Simulation summary

otherwise H-covered Si(001)-2×1, band of the bend of SiH bonded to Cl and two Si (the higher in wavenumber of 2 such; one mode per cell) at the reacting site before the step Cl* + H* → HCl(g) (with one atom from each of two neighbouring top atoms that aren't dimerised (SiH-Cl and SiH-H); each site atom also has an outer H), 2.4 nm² cell by r2SCAN+rVV10 (remark: not checked against measurements; this method's intensities are noisy on Si and Ge, and weak ones by twofold or more) → infrared intensity (per cell, field normal to the surface) 16 km/mol